Computed values

1. β-Si3N4(0001) with 6.0 NH2 and 6.0 NH per nm², band of the symmetric N-H stretch of hydrogen-bonded NH2 bonded to Hf and Si (one mode per cell) at the reacting site after the step N-HfCl3* + N2H4 → N-HfCl2(NHNH2)* + HCl (earlier: HfCl4 binds at N-H and loses Cl as HCl), 1.5 nm² cell: r²SCAN+rVV10 (remark: the product may have lower forms) average length of the stretching bonds 1.023 Å, Cartesian interatomic force constant along the bond 37.3 eV/Å², length of the H···N hydrogen bond 2.06 Å
2. a-In–Ga–Zn–O with cation ratio In:Ga:Zn = 2:3:1, O atom (neighbours Ga at 1.83 Å (which has 4 O), Zn at 1.92 Å (4 O), In at 2.09 Å (6 O)), defect-free, quenched sample 7, 1 eV broadening, energy scale calibrated to ZnO's measured peak: LAK with a full core hole on r²SCAN geometries (remark: such values missed their lab check; a learned potential made the glass) photon energy at which the O K-edge absorption cross section first reaches 0.25 Mb 532.16 eV, centroid energy of the O K-edge absorption spectrum between 528 and 548 eV 538.46 eV, O K-edge XAS peak position (1st of 2 peaks) 534.0 eV, energy of the 2nd of 2 maxima in the oxygen K-edge X-ray absorption spectrum 536.6 eV
3. a free-standing (011) film of 8 cation layers cut from monoclinic (P21/c) Hf0.5Zr0.5O2, Hf and Zr in alternate planes, with 1 × (O replaced by 2 Cl) on each face per 38 Å² cell: PBEsol on r²SCAN+rVV10 geometries (remark: not checked against measurements) surface energy σ (mean of both faces, relative to the crystal and free HCl and H2O at 0 K) 0.48 J/m2, E_form referenced to monoclinic P21/c bulk and free molecular HCl and H2O at 0 K 142.1 meV per cation, oxygen-to-chlorine substitution energy of the bare film per O replaced by 2 Cl (reactant HCl, byproduct H2O, negative if favorable) -2.520 eV, abs(E_vac(top face) − E_vac(bottom face)) 0.03 eV
4. a-InZnO (In:Zn = 2:1), In atom (bonded to 7 O; 3.89 Å from the defect) at interstitial H (charge -1; as H on metal; nearest metals In at 1.8 Å, Zn at 2.2 Å, Zn at 2.5 Å, In at 2.7 Å and In at 3.0 Å): DFT-r2SCAN (remark: such values missed their lab check, which had only other elements; a learned potential made the glass; usually not the lowest form at this charge; includes a lasting rearrangement of the glass) ¹¹⁵In nuclear quadrupole coupling constant (C_Q) -88 MHz, η_Q 0.87
5. a-GaZnO (Ga:Zn = 1:5), O atom (bonded to 4 Zn at 1.92 to 2.12 Å), defect-free, quenched sample 3: LAK on r²SCAN geometries (remark: such values missed their lab check; a learned potential made the glass) C_Q(¹⁷O) 3.28 MHz
6. gas-phase conversion of Ga(C2H5)I2 to GaI3 via protonolysis by HI with release of C2H6: PW6B95-D3(BJ)//ωB97X-D3(BJ) (remark: the same calculation in ωB97M-V missed its lab check on activation energies) ΔH‡(298 K) relative to separated reactants on the singlet surface 42.9 kJ/mol
7. polar orthorhombic (Pca21) Hf0.5Zr0.5O2 with Ti on 12.5% of the cation sites, (111) film at +2% biaxial strain, one quasi-random Hf14Zr14Ti4O64 cell, uniform polarization reversal through the tetragonal structure: r²SCAN+rVV10 transition-state volume per cation 33.62 Å³, calculated energy gap (at the transition state) 3.47 eV
8. N on O's site near the interface of Al2O3 on GaN(0001), 1.1 Å into the amorphous Al2O3 from interface 1, the Ga face, (0001), of GaN against Al2O3, at a site bonded to 2 Al + 1 Ga: DFT-HSE06 (remark: one site in one model) net spin polarization N↑ − N↓ in charge state -1 0.00 Bohr magnetons, distance from the N atom to its nearest bonded neighbor, Al, in the -1 charge state 1.782 Å, Q(N) from IAO analysis, charge state -1 -1.04 e
9. gaseous MoO2Br, name: bromodioxomolybdenum: binary-encounter-Bethe (BEB) theory on G0W0 levels//ωB97X-D3(BJ) (remark: not checked against measurements) total electron ionization cross section at 10 eV 0.0199 Å², total electron ionization cross section at 12 eV 0.220 Å², total electron ionization cross section at 15 eV 1.55 Å², total electron ionization cross section at 20 eV 4.22 Å², total electron ionization cross section at 30 eV 7.68 Å², total electron ionization cross section at 50 eV 10.6 Å²
10. wurtzite ZnS with Cd on 4.17% of the cation sites, stress-free, one quasi-random Zn46Cd2S48 cell, single domain: DFT-r2SCAN (remark: not checked against measurements) piezoelectric tensor component e33 0.18 C/m2, piezoelectric tensor component e31 -0.15 C/m2, piezoelectric tensor component e15 -0.11 C/m2, effective piezoelectric stress coefficient e31,f of a clamped film -0.21 C/m2
11. pristine am-Al2O3 surface, C atom (bonded to H and 2 C; C-C 1.39 Å) of intact adsorbed pyridine, coverage 0.90 per nm²: r²SCAN ΔSCF on r²SCAN+rVV10 geometries (remark: one small patch, and a learned potential made the glass; a bond of the surface opens; less sure, as electrons probably drifted into a level that the hole pulls down) C 1s BE (vs. E_vac of the adsorbate-free surface, one-point calibration to experiment) 292.41 eV
12. rocksalt SrO with 4 Sr replaced by Mg in a supercell of 16 formula units, one quasi-random cell, stress-free, space group P1, pseudocubic axes a ≤ b ≤ c: r²SCAN+rVV10 (remark: not checked against measurements) length of lattice vector a 4.938 Å, unit-cell dimension b 4.966 Å, c 5.044 Å, volume per formula unit 30.92 Å³, maximum angular distortion of the unit cell from 90° 0.5 degrees
13. adsorbate-free Mo(110), gain peak (mostly the C-H stretch of CH bonded to two C and N) in the infrared difference spectrum (after less before, reacting groups only, field normal to the surface, 20 cm-1 line width) of the step SiH3(NiPr2) → SiH3* + NiPr2*, 1.1 nm² cell: r²SCAN+rVV10 (remark: such values missed their lab check in r2SCAN+rVV10; the product may have lower forms) wave number (harmonic) 2679 cm⁻¹
14. Bi solute at the Σ7(321)[-111] STGB of fcc Cu, one solute atom per 0.96 nm²: DFT-r2SCAN (remark: not checked against measurements) surface binding energy of the solute relative to a substitutional site in bulk Cu, negative for binding, at the most stable site on either fracture surface -3.26 eV
15. amorphous Ga-Zn oxide (Ga:Zn = 1:1), Zn atom (bonded to 4 O at 1.89 to 2.01 Å), defect-free, quenched sample 3: r²SCAN with semicore states (remark: such values missed their lab check; a learned potential made the glass) ⁶⁷Zn quadrupole coupling constant (C_Q) -20.0 MHz
16. baddeleyite-type HfO2, Li incorporated on the Hf sublattice, charge -3: r²SCAN + T-matrix (remark: not checked against measurements; the defect's scattering is probably a little low; a charged defect's resonance can depend on the cell's size; the host's anharmonic force constants fit less well than usual; rough, as an atom is too loosely held to be harmonic) lowest resonant phonon-scattering frequency, sharp or broad, from the scattering phase shifts 4.5 THz
17. NiSi [#62], O_i migration: PBEsol on rescaled r²SCAN geometries (remark: not checked against measurements) E_m (3D diffusion, without ZPE) 0.85 eV, ZPE-corrected 3D migration barrier (ZPE from r2SCAN) 0.82 eV
18. aqueous-phase silicon–nitrogen bond scission by H2F3⁻ in silicon oxynitride modeled as the Si(OSiH3)2(NH2)-NHSiH3 cluster, 3 further explicit waters, etchant at 1 mol/L, an alternative to the lowest path found, associative path: ωB97M-V/C-PCM//B3LYP-D4 (remark: this method missed its lab check; ωB97M-V's Si-N barriers are far below those from measured etch rates) activation free energy at 25 °C (largest rise from the reactants or any earlier minimum) 61.2 kJ/mol
19. amorphous In-Ga-Zn oxide (In:Ga:Zn = 3:1:2), In atom (bonded to 5 O; 3.90 Å from the defect) at an O vacancy holding two H (charge +2; as one H on metal and a hydroxyl; the missing O was bonded to 4 In; nearest metals In at 2.1 Å, In at 2.3 Å, In at 2.3 Å, In at 2.6 Å and Ga at 3.5 Å): HSE06 on r²SCAN geometries (remark: such values missed their lab check, which had only other elements; a learned potential made the glass; the sign means little, as η is near 1) ¹¹⁵In nuclear quadrupole coupling constant (C_Q) -195 MHz
20. GaN, complex formed by Sc incorporated on the Ga sublattice and a N self-interstitial, charge 0, spin 1/2, about C1 symmetry, nucleus: Ga with 4 N at 1.91 to 1.95 Å, 2.54 Å from the atom with the most spin: PBEsol on HSE06 geometries ⁶⁹Ga quadrupolar coupling constant C_Q 31.5 MHz, ∫(ρ↑ − ρ↓) dV over the atom's Voronoi cell 0.034 electrons
21. bare Rh(111) substrate, ordered monolayer of the thiol C11H22S (R-SH → RS* + ½ H2, R = undec-10-enyl), 4.6 molecules per nm², 2 per cell: rev-vdW-DF2 (remark: this kind of calculation missed its lab check; such tilts were far too large) mean θ_tilt (tail axis to surface normal) 36.5 degrees
22. α-cristobalite SiO2(101) surface with 4.9 single silanol groups per nm², C atom (in a molecule with no bond to the surface; bonded to 2 H, C and S; one of 2 alike) of intact adsorbed Et2S, coverage 0.61 per nm²: r²SCAN+rVV10 length of the C–H bond 1.09 Å, d(C–C) 1.52 Å, length of the C–S bond 1.82 Å, vertical distance above the highest heavy atom of the adsorbate-free surface 1.6 Å
23. OH-terminated m-ZrO2(-111) (4.5 bridging OH nm⁻²), N atom (in C16H41HfN4; bonded to H, 2 C and Hf; donating an H bond to O) of reacted Hf(NEt2)4 (turned into C16H41HfN4 (with H from the slab, on O)), coverage 0.56 per nm²: PBEsol ΔSCF on r²SCAN+rVV10 geometries (remark: not checked against measurements; other products may be lower) N 1s XPS chemical shift relative to N bonded to 2 C and Hf in gaseous TDEAH, Hf(NEt2)4 1.34 eV
24. the gas-phase protolysis ScCp2Cl + HCl → ScCpCl2 + CpH: transition-state theory with Eckart tunneling on PBE0-D3(BJ)//ωB97X-D3(BJ) (remark: the same calculation in ωB97M-V missed its lab check on rates) log10 k_HPL at 100 °C (k in cm³/molecule/s) -13.8, log10 k_HPL at 200 °C (k in cm³/molecule/s) -13.8, log10 k_HPL at 300 °C (k in cm³/molecule/s) -13.7, log10 k_HPL at 400 °C (k in cm³/molecule/s) -13.7